compound & symmetry & system & method & remark & result \\
\hline
CaNa$_2$GeCl$_6$ & R3 & at 1 GPa & LDA & - & calculated band gap 3.88 eV \\
Ag$_2$CaBaTe$_2$F$_2$ & P4mm & at 2 GPa & r2SCAN & - & lattice constant a 4.299 Å; lattice constant c 9.612 Å; density 6.416 g/cm³; mean distance to the nearest neighbour 2.669 Å; shortest distance from F to its first shell of neighbours 2.415 Å; longest distance from F to its first shell of neighbours 2.642 Å \\
InSbO3 & R3m & at 3 GPa & PBEsol & - & volume 15.1 Å³/atom \\
Na$_2$KRbSeS & Imm2 & - & LMBJ & doubtful & hole mass (harmonic mean over directions) 2.030 m_e \\